First-principles data

- monoclinic hafnium oxide (P21/c), vacancy–W complex (V_Hf–W_Hf), charge -3, spin 1/2, about C1 symmetry, nucleus: O with 1 W at 1.81 Å and 1 Hf at 2.06 Å, 1.81 Å from the atom with the most spin: r2SCAN on HSE06 geometries ¹⁷O quadrupolar coupling constant CQ 2.62 MHz, site spin magnetisation (Voronoi-cell integration) 0.000 electrons
- HfZrO4 (Pc), La on Hf's site next to W on Hf's site, polar orthorhombic phase, Hf and Zr in alternate (001) planes, charge -1, spin 1, about C1 symmetry, nucleus: O with 2 Zr at 2.08 to 2.34 Å, 1 W at 2.12 Å, 1 Hf at 2.21 Å and 1 O at 2.39 Å, 2.12 Å from the atom with the most spin: r2SCAN on HSE06 geometries ¹⁷O quadrupolar coupling constant CQ -2.89 MHz, site spin magnetisation (Voronoi-cell integration) 0.049 electrons
- corundum (alumina), Si–Ga complex (Si_Al–Ga_Al), charge 0, spin 1/2, about C3 symmetry, nucleus: O with 4 Al at 1.82 to 2.02 Å, 4.17 Å from the atom with the most spin, mean of 3 alike: DD-PBE0 on HSE06 geometries (remark: this charge is never the stable one; the sign means little, as η is near 1) ¹⁷O quadrupolar coupling constant CQ 2.19 MHz
- rock-salt magnesium oxide, vacancy–Na complex (V_O–Na_Mg), charge 0, spin 1/2, about C4v symmetry, nucleus: O with 6 Mg at 2.09 to 2.13 Å, 2.09 Å from the atom with the most spin, mean of 4 alike: HSE (remark: the sign means little, as η is near 1) ¹⁷O quadrupolar coupling constant CQ -0.48 MHz, asymmetry parameter of the electric-field-gradient (EFG) tensor 0.91
- B4 zinc oxide, Si–Ag complex (Si_Zn–Ag_Zn), charge +2, spin 1/2, about C1 symmetry, nucleus: O with 3 Zn at 1.93 to 2.02 Å and 1 Ag at 2.09 Å, 2.09 Å from the atom with the most spin: r2SCAN on HSE06 geometries ¹⁷O quadrupolar coupling constant CQ -1.42 MHz, site spin magnetisation (Voronoi-cell integration) 0.117 electrons
- tetragonal SrTiO3 (I4/mcm), Os on Ti's site, charge 0, spin 1, about C1 symmetry, nucleus: O with 1 Ti at 1.89 Å, 1 Os at 2.00 Å and 2 Sr at 2.69 to 2.70 Å, 2.0 Å from the atom with the most spin: r2SCAN on HSE06 geometries (remark: some of the distortion may be the host's own) ¹⁷O quadrupolar coupling constant CQ -3.46 MHz, site spin magnetisation (Voronoi-cell integration) 0.051 electrons
- m-zirconia, vacancy–Mg complex (V_O–Mg_Zr), charge +1, spin 1/2, on the O site with 3 Zr at a mean 2.09 Å, about C1 symmetry, nucleus: O with 2 Zr at 2.01 to 2.12 Å and 1 Mg at 2.12 Å, 2.57 Å from the atom with the most spin: r2SCAN on HSE06 geometries (remark: this charge is never the stable one) ¹⁷O quadrupolar coupling constant CQ 1.86 MHz, site spin magnetisation (Voronoi-cell integration) 0.100 electrons
- α-quartz silica (P3221), Cd-on-Si substitution (Cd_Si), charge +2, spin 2, about C2 symmetry, nucleus: O with 2 Si at 1.59 to 1.63 Å, 2.47 Å from the atom with the most spin, mean of 2 alike: r2SCAN on HSE06 geometries (remark: a lower, rearranged state exists; the ground state is unsure) ¹⁷O quadrupolar coupling constant CQ -4.51 MHz, site spin magnetisation (Voronoi-cell integration) 0.125 electrons
- wurtzite AlN (P63mc), Li on Al's site next to O on N's site, charge +1, spin 1, about Cs symmetry, nucleus: O with 3 Al at 1.87 to 1.88 Å and 1 Li at 1.94 Å, part of the defect, 3.45 Å from the atom with the most spin: r2SCAN on HSE06 geometries ¹⁷O quadrupolar coupling constant CQ 2.41 MHz, site spin magnetisation (Voronoi-cell integration) 0.003 electrons
- zirconium silicate (I41/amd), H–La complex (H_i–La_Zr), charge -1, spin 1/2, about C1 symmetry, nucleus: O with 1 Si at 1.60 Å and 2 Zr at 2.15 to 2.20 Å, 2.15 Å from the atom with the most spin: PBEsol on HSE06 geometries (remark: this charge is never the stable one; the sign means little, as η is near 1) ¹⁷O quadrupolar coupling constant CQ -2.47 MHz
- β-gallium oxide, H–Fe complex (H_i–Fe_Ga), charge 0, spin 2, on the Ga site with 6 O at a mean 2.00 Å, about C1 symmetry, nucleus: O with 3 Ga at 1.84 to 2.03 Å and 1 Fe at 2.17 Å, 2.17 Å from the atom with the most spin: PBEsol on HSE06 geometries (remark: the sign means little, as η is near 1) ¹⁷O quadrupolar coupling constant CQ 2.81 MHz
- hafnium silicate (I41/amd), Sc-on-Hf substitution (Sc_Hf), charge +1, spin 1, about C1 symmetry, nucleus: O with 1 Si at 1.65 Å and 2 Hf at 2.18 to 2.28 Å, 4.39 Å from the atom with the most spin: r2SCAN on HSE06 geometries (remark: a lower, rearranged state exists) ¹⁷O quadrupolar coupling constant CQ 3.08 MHz, site spin magnetisation (Voronoi-cell integration) 0.238 electrons